DFT results

Q: What does r²SCAN give for RbBa2TaO5 [Immm]?
A: The mean electron effective mass is 1.60 m_e.

Q: What does r²SCAN+rVV10 give for C₃H₁₄FInN₂O₆P₂ [P1̄]?
A: The mean electron effective mass is 1.80 m_e.

Q: What does r²SCAN give for TlK₂Cs₃F₆ [C2/m]?
A: The mean electron effective mass is 0.91 m_e.

Q: What does r²SCAN+U+rVV10 give for C₁₂H₂₄Cl₂N₄NiO₁₈Sr₂ [P1̄]?
A: The mean electron effective mass is 32.00 m_e.

Q: What does r²SCAN give for RuNa₂TeO₆ [R3]?
A: The mean electron effective mass is 11.00 m_e.

Q: What does r²SCAN+rVV10 give for PH₂F₃ [Cmc2₁]?
A: The mean electron effective mass is 1.70 m_e.

Q: What does r²SCAN give for RbH₃S₂O₈ [P2₁/c]?
A: The mean electron effective mass is 0.55 m_e.

Task: estimate the r²SCAN+rVV10 result for Cs2AgBi [Cmcm].
Answer: mean electron effective mass 0.25 m_e

Q: What does r²SCAN+U give for WAlO₄ [Cmmm]?
A: The mean electron effective mass is 4.70 m_e.

Task: estimate the r²SCAN+rVV10 result for AgTl₃K₂Br₆ [C2/m].
Answer: mean electron effective mass 0.38 m_e

Q: What does r²SCAN+rVV10 give for SiAsCl [R3m]?
A: The mean electron effective mass is 0.33 m_e.

Q: What does r²SCAN give for Hf2ON2 [P1]?
A: The mean electron effective mass is 0.65 m_e.